Simulation summary

ωB97M-V//ωB97X-D3(BJ) predicts that an intermediate minimum on the potential energy surface for the gas-phase oxidative addition W(CO)₅ + GeH₄ → WH(GeH₃)(CO)₅ (singlet, with both the reactant and the product bonds) (remark: not checked against measurements) has an enthalpy at 298 K with respect to the infinitely separated reactants of -96.3 kJ/mol.

PBEsol on HSE06 geometries predicts that a pair made of substitutional Al on the Y site and substitutional Ge on the Y site in cubic O₃Y₂ (space group Ia3̄) (charge 0, spin 1/2, on the Y site with 6 O at a mean 2.28 Å and the Y site with 6 O at a mean 2.28 Å, about C1 symmetry, nucleus: Ge with 3 O at 1.82 to 1.89 Å, part of the defect and with the most spin) (remark: this charge is never the stable one) has a ⁷³Ge quadrupolar coupling constant of 16.5 MHz and a Voronoi spin population of the atom of 0.437 electrons.

rev-vdW-DF2 gives an ordered monolayer of the carboxylic acid C11H5F17O2 (R-COOH → RCOO* + H*, R = 1H,1H,2H,2H-perfluorodecyl, H* on a surface anion) on bare rutile TiO₂(110) (grafting density 2.61 molecules/nm², 1 per simulation cell) (remark: this kind of calculation missed its lab check; sensitive to the slab's thickness; such changes were mostly too negative) a Φ_coated − Φ_uncoated (step in E_vac at zero band bending) of -0.21 eV.

DD-r2SCAN predicts that a pair made of substitutional Ga on the Al site and a H interstitial in alpha-Al₂O₃ (space group R3̄c) (spin magnetic moments of 0 and 1 μB in charge states -1 and -2, respectively) (remark: such values missed their lab check) has a vertical photoionisation energy for electron release from charge state -2 of 3.01 eV and a vertical emission energy for recombination of a valence band hole with the defect in charge state -2 of 7.14 eV.

HSE06 on r2SCAN geometries gives an O atom (bonded to 1 In, 1 Ga and 1 Zn; 3.86 Å from the defect) at an O vacancy (charge +2; the missing O was bonded to 2 Ga and 1 Zn; nearest metals Ga at 1.9 Å, Zn at 2.1 Å, Ga at 2.6 Å, Ga at 3.4 Å and Ga at 3.4 Å) in a-In–Ga–Zn–O with cation ratio In:Ga:Zn = 1:4:1 (remark: such values missed their lab check; a learned potential made the glass; includes a lasting rearrangement of the glass) a nuclear quadrupole coupling constant C_Q of ¹⁷O of 5.83 MHz.

optB88-vdW//rev-vdW-DF2 predicts that the CH₃CH₂I* → CH₂CH₂I* + H* step on ruthenium(0001) carrying 1.9 preadsorbed 1,3-cyclohexadiene (chd) molecules per nm² (1.59 nm² cell, chd: 1,3-cyclohexadiene) (remark: the same calculation in rev-vdW-DF2 missed its lab check on clean surfaces' barriers; any barrier to entering the layer is left out; only an estimate, as no saddle converged; a reactant or product has no intact minimum; further bonds break past the saddle) has a transition-state energy referenced to the vapor-phase reactant of -0.19 eV.

PBEsol on r2SCAN geometries gives substitutional Mn on the N site in CNTi₂ (space group I4₁/amd) (ordered alloy) (remark: not checked against measurements) a solution energy of Mn relative to bulk Mn and N₂ of 7.36 eV.

CCSD(T)//ωB97X-D3(BJ) gives gas-phase ligand exchange between MoOCl₄ and In(CH₃)₃ to form MoO(CH₃)Cl₃ and In(CH₃)₂Cl (remark: not checked against measurements) a heat of reaction ΔH at 298 K of -77.6 kJ/mol.

RPBE gives one Ga adatom on a bare (001)-oriented surface of the tetragonal W₂N polymorph with the β-Mo₂N crystal structure (remark: the same calculation in r2SCAN+rVV10 missed its lab check on barriers; the surface is metastable, as it has a lower form) an adatom migration barrier for hopping in the most favorable direction of 0.840 eV.

optB88-vdW//rev-vdW-DF2 predicts that the reaction Al(C2H5)(Cp)* → Al(Cp)* + C2H5* on Al/Ru-terminated RuAl(110) (remark: this method puts whole depositions too far uphill; an adsorbate's ring lies on the surface, and has nearly left its metal) has a ΔE_rxn (species adsorbed separately) of 0.34 eV.

PBE0-D3(BJ) on r2SCAN+rVV10 geometries gives the reaction Si-N + HCl → Si-Cl + H-N of one molecule with one Si-N bond in a-Si₄O₅N₂ (arithmetic mean across 3 typical bonds) (remark: the same calculation in r2SCAN+rVV10 missed its lab check on reaction energies; a learned potential made the glass; many such bonds gave no path; at some sites the attacked bond doesn't fully break) a reaction energy relative to the gas-phase molecule and the pristine glass (negative = exothermic) of 0.83 eV.

r2SCAN ΔSCF predicts that a Zn atom (neighbours O at 1.91, 1.98 and 2.06 Å; H at 1.65 Å; nearest metal Zn at 2.69 Å; 1.65 Å from the defect) at an O vacancy holding one H (charge +1; as H on metal; the missing O was bonded to 1 In and 3 Zn; nearest metals Zn at 2.0 Å, Zn at 2.1 Å, In at 2.4 Å, Zn at 2.8 Å and Zn at 3.4 Å) in amorphous In-Zn oxide (In:Zn = 1:3) (remark: not checked against measurements; a learned potential made the glass; without the cell's charged background, about 0.2 eV higher per unit of positive charge) has an E_B(Zn 2p) − ⟨E_B(Zn 2p, defect-free film)⟩ of 0.50 eV.

DFT (r2SCAN) predicts that Ge on Ga's site next to a vacancy of N in wurtzite GaN (space group P63mc) (net spin 0 μB at charge +2 and 1 μB at charge +1, in a metastable form at charge +1) (remark: the pair isn't bound at some charges; such energies were too low in their lab check) has a vertical photoionisation energy for electron release from charge state +1 of 1.47 eV, a vertical emission energy for recombination of a valence band hole with the defect in charge state +1 of 0.90 eV and a vertical valence-band-to-defect transition energy, initial charge +2 of 2.33 eV.

rev-vdW-DF2 gives Al(C₂H₅)Cl₂(ads) → AlCl₂(ads) + C₂H₅(ads) on Ni₂Al₃(101̄1) with Al termination a d_TS(Al-C), breaking bond of 2.54 Å, a modulus of the imaginary harmonic frequency of the transition structure on a rigid slab of 56 1/cm, a Q_ads^TS (Bader, net) of -1.44 e and a ZPE difference between transition state and initial state of -0.04 eV.

DD-PBE0 on HSE06 geometries predicts that substitutional Cd on the Sn site in rutile O₂Sn (charge -1, spin 1/2, about C2h symmetry, nucleus: Sn with 6 O at 1.98 to 2.08 Å, 3.89 Å from the atom with the most spin, mean of 2 alike) (remark: the isotropic part lacks core polarization) has a ¹¹⁹Sn isotropic hyperfine parameter of 33.4 MHz and an anisotropic ¹¹⁹Sn hyperfine coupling constant b (A∥ = a + 2b) of -0.30 MHz.

BEEF-vdW on rev-vdW-DF2 geometries predicts that an ordered monolayer of the phosphonic acid C18H39O3P (R-PO(OH)2 → RPO3* + H2, R = octadecyl) on bare Al(111) (remark: not checked against measurements; a thicker slab binds a little more weakly; a small difference, which magnifies errors) has a reaction energy ΔE_r per molecule inserted into the monolayer (from 3.63 to 4.15 molecules/nm², negative if downhill) of -3.3 eV.

r2SCAN+rVV10 on r2SCAN geometries predicts that one impact of a neutral 50 eV Ar atom on Si0.5Ge0.5(100)-(2×1), with one Cl on each dimer atom (incident at 75° from the normal, on a line that passes 1.85 Å from Cl 1.9 Å above the top and 1.08 Å from Cl 2.0 Å above the top, slab at 0 K, at the moment of the greatest force on the projectile) (remark: not checked against measurements; one trajectory, not a mean) has a PE vs. resting slab + distant projectile of 6.88 eV.

hybrid DFT (HSE06) predicts that Cr on Al's site in zinc-blende AlAs (space group F-43m) (charge -1, 4 unpaired electrons) (remark: from a small supercell, whose images affect the defect strongly) has a d_Cr–As (4 nearest As) of 2.51 Å.

r2SCAN + one-dimensional multiphonon theory with HSE06 coupling predicts that a pair made of substitutional Be on the Ga site and a Ga-site vacancy in AsGa (spin magnetic moments of 2 and 1 μB in charge states -2 and -3, respectively) (remark: the pair isn't bound at some charges; other routes probably dominate; such values missed their lab check badly, and real capture can be far faster) has a direct multiphonon-emission cross section for conduction-band electron capture at 300 K, q = -2 of 3.4e-20 cm².

harmonic transition-state theory on RPBE//rev-vdW-DF2 gives SiCl₃CH₃(ads) → SiCl₂CH₃(ads) + Cl(ads) on CoSi₂(110) with mixed Co/Si termination (remark: the reactant is unbound in this method, so this means little) a log10(k_1/s⁻¹), forward step, T = 200 °C of 1.3, a log10(k_1/s⁻¹), forward step, T = 300 °C of 3.1 and a log10(k_1/s⁻¹), forward step, T = 400 °C of 4.4.

RPBE//r2SCAN+rVV10 predicts that the reaction OH* + NH3 → NH2* + H2O (surface group's replacement) on hexagonal wurtzite ZnO(0001) surface hydroxylated with 5.6 bridge-bonded OH per nm² (slab model with a 1.08 nm² lateral cell) (remark: not checked against measurements; the polar slab has an unscreened field) has an E_ads of the unreacted molecule (negative = bound) of -0.70 eV.

DFT (r2SCAN) gives O interstitial near the amorphous ZrO₂/amorphous SiO₂ interface (0.6 Å inside a-ZrO₂ from interface 1, coordinated by 2 O (q = +2) or by 2 Si and 1 Zr (q = -2)) (remark: one site in one model; one charge is only metastable; the defect moves or rebonds away from this site; its depth differs with its charge; the same calculation in HSE06 missed its lab check) a defect level (+2/+1) above E_V of a-ZrO₂ of -0.75 eV.

HSE06-D3//r2SCAN+rVV10 gives SiH3(NMe2) adsorbed on hydroxylated MgO(111), with 13.1 bridging OH per nm² (molecular adsorption, coverage 1.09 nm⁻²) (remark: not checked against measurements) an adsorption energy E_ads (negative = exothermic) of -0.60 eV.

LAK ΔSCF on r2SCAN geometries gives a Ga atom (with a share of the trapped electrons; neighbours O at 1.89, 1.90 and 1.95 Å; nearest metal Zn at 2.34 Å; 1.94 Å from the defect) at an O vacancy (charge 0; the missing O was bonded to 2 Ga and 1 Zn; nearest metals Zn at 1.5 Å, Ga at 1.9 Å, Ga at 2.4 Å, Ga at 2.9 Å and Zn at 3.2 Å) in amorphous Ga-Zn mixed oxide with a molar Ga-to-Zn ratio of 1:2 (remark: not checked against measurements; a learned potential made the glass; includes a lasting rearrangement of the glass) an E_B(Ga 2p) − ⟨E_B(Ga 2p, defect-free film)⟩ of -1.02 eV.

rev-vdW-DF2 predicts that Ru(Me-amd)2(CO)2 adsorbed on Ru/Si-terminated CsCl-type RuSi(110) (Me-amd: N,N'-dimethylacetamidinate) (remark: this method missed its lab check) has an E_ads (negative if bound) of -1.29 eV.

LAK on r2SCAN geometries predicts that cubic ZnS (F-43m) with Br/(Br+S) = 1.56% (4.0×10²⁰ cm⁻³) (periodically doped with neutral impurities, r2SCAN cell parameters from before doping, excluding SOC) (remark: the same calculation in HSE06 missed its lab check) has a Fermi energy measured from the top of the valence band of 3.847 eV, an increase in the optical absorption threshold energy of 0.719 eV, an electron optical mass of 0.379 m0 and a bare plasma energy of 1.20 eV.

rev-vdW-DF2 gives CH₃F adsorbed on the Si-terminated HfSi(210) surface (b < c < a) (remark: this method missed its lab check) an E_ads (negative if bound) of -0.61 eV and a formation energy w.r.t. CH₄(g) + HF(g) + H₂(g) of 0.50 eV.

HSE06 ΔSCF gives a C atom (bonded to 2 H at 1.09 Å and 2 Si at 1.93 to 1.97 Å; bonded to the added H; 1.3 Å into the amorphous SiO2 from the interface at the Si face (0001) of 4H-SiC) at interstitial H (charge 0; spin moment 1 μB; 1.5 Å into the amorphous SiO2 from the interface at the Si face (0001) of 4H-SiC) in a stack of 4H-SiC substrate with its polar faces covered by nitrided SiO₂ (remark: atoms' shifts narrowly missed their lab check; one small model of the interface; the mean of any spin-split line; includes a wider rearrangement of the stack; atoms move off their sites) a ΔBE (C 1s, same atom, with defect minus without) of -0.01 eV.

DFT (r2SCAN) gives substitutional Sb on the Ru site in Al₃Ru₂ (space group I4/mmm) (remark: not checked against measurements) a defect formation energy of dissolved Sb, chemical potentials fixed by bulk Sb and bulk Ru of 3.35 eV.

B3LYP-D4/C-PCM with no outer waters predicts that aqueous [Mn(C2H5O7P2)(OH)(H2O)3]⁻ (octahedral, quintet, ligand bound by 2 phosphoryl O, protonated at alcohol O and phosphoryl O; ligand, in any protonation state: 1-hydroxyethane-1,1-diphosphonate) has a highest harmonic vibrational frequency of 3815 1/cm.

rev-vdW-DF2 predicts that the reaction SiH3N(CH3)2* → N(CH3)2* + SiH3* on Si-terminated IrSi(011) (axes b < a < c) precovered with 7.6 Si per nm² (slab area 1.57 × 10⁻¹⁴ cm² per cell) has a d_TS(N-Si), breaking bond of 2.53 Å, a modulus of the imaginary harmonic frequency of the transition structure on a rigid slab of 108 1/cm, a Q_ads^TS (Bader, net) of -0.44 e and a ZPE difference between transition state and initial state of -0.06 eV.

DD-PBE0 on HSE06 geometries predicts that a pair made of substitutional Mg on the Hf site and substitutional N on the O site in polar orthorhombic HfO₂ (space group Pca2₁) (charge +2, spin 1/2, on the O site with 3 Hf at a mean 2.10 Å, about C1 symmetry, nucleus: Hf with 6 O at 2.05 to 2.22 Å and 1 N at 2.31 Å, 2.31 Å from the atom with the most spin) (remark: the electron may be partly the host's own; the isotropic part lacks core polarization) has an isotropic hyperfine coupling constant of ¹⁷⁷Hf of -7.02 MHz and an axial part (A∥ − A_iso)/2 of the ¹⁷⁷Hf hyperfine tensor of 1.12 MHz.